Q: What does hybrid DFT (HSE06) give for the complex formed by arsenic on the gallium site and an oxygen dopant on an arsenic site (AsGa–OAs) in zinc-blende gallium arsenide (charge 0, spin 1/2, about C3v symmetry, nucleus: As with 4 Ga at 2.45 to 2.48 Å, 8.31 Å from the atom with the most spin, mean of 6 alike) (remark: this charge is never the stable one; the cell is far too small for this state; the isotropic part lacks core polarization; in a test radical the isotropic part was over 25% off the all-electron value)?
A: The ⁷⁵As isotropic hfcc is 61.2 MHz and the axial hyperfine interaction parameter b for ⁷⁵As (where A∥ = a + 2b) is 2.45 MHz.